Ti2Pd3NiGe3 in Amm2, +3% isotropic strain within the (001) plane by r2SCAN meta-GGA → average volume per atom 15.6 Å³ per atom
Zr4Ti4CuAg3 in I4mm by rVV10 → theoretical energy gap 0.00 eV
Mg3VO4 in Cmmm by DFT (PBEsol) (remark: doubtful) → mh* (harmonic average over directions) 2.295 mₑ
CoPt3Al2 in P4mm by DFT (PBEsol) → E_form -0.64 eV/atom
C14H24N2NiO15P4 in C2/c by HSE06+SOC → largest atomic spin magnetic moment 1.723 μB, maximum absolute local orbital moment 0.152 μB
SnPtS4 in P-4m2 by r2SCAN meta-GGA → average volume per atom 22.1 Å³ per atom
CsRbNiH4 in I-4m2 by PET-OMat-S (machine-learned potential) → average volume per atom 21.9 Å³ per atom
W2SnS6 in P3m1 by vdW-DF2 → N(E) within ~0.2 eV of EF 0.064 states/eV per atom
Sc2S2Te in Immm by PET-OMat-S (machine-learned potential) → E_form -1.67 eV/atom
C10Br8N2 in P2_1/c, under 3 GPa by HSE06+D3(BJ) → theoretical energy gap 3.21 eV
CaLiAs in P-6m2 by DFT (PBEsol) → E_form -0.92 eV/atom
Y3ZnN in P4/mmm by SevenNet-0 (machine-learned potential) → average volume per atom 21.5 Å³ per atom
Ti2HfC in P6_3/mmc by HSE06 hybrid DFT (remark: without LO-TO splitting) → ω_max(Γ) 617 cm^-1
SbS2 in Pa-3 by r2SCAN+D3(BJ) → E_form -0.07 eV/atom
Ba4HgPb2 in R-3m by SevenNet-l3i5 (machine-learned potential) (remark: without LO-TO splitting) → ω_max(Γ) 75 cm^-1
Sr2TeSe2 in I4/mmm, at 4 GPa by AM05 → theoretical Eg^dir 1.440 eV